Computed values

zinc blende SnC (No. 216) was studied in vdW-DF-cx, where its calculated smallest direct gap equals 0.704 eV.